Simulation summary

PBEsol gives PdNiGe2 (space group Pmn21) a formation energy from the elements of -0.40 eV/atom.